Simulation summary

Crystal & Symmetry & Case & Theory & Result \\
\hline
MgCd2Y3Au2Ag & Ama2 & - & r2SCAN+rVV10 & density of states within about 0.4 eV of the Fermi level 0.633 states/eV per atom; energy relative to the Amm2 order with 67% unlike pairs 3.372 meV/atom \\
Rh6CoNiAl8 & I4/mmm & under biaxial strain of +3% in the (001) plane & r²SCAN & density of states within about 0.4 eV of the Fermi level 0.374 states/eV per atom; energy relative to the unstrained cell 25.64 meV/atom; mean in-plane stress, positive in tension 10.40 GPa \\
Sn4S6TeSe & Pm & at the lattice parameters of W4S6TeSe & vdW-DF2 & density of states within about 0.4 eV of the Fermi level 0.358 states/eV per atom \\
CsRbAg2Br6 & P4/mmm & ordered P4/mmm structure with 67% unlike-atom pairs & optB88-vdW & density of states within about 0.4 eV of the Fermi level 0.302 states/eV per atom \\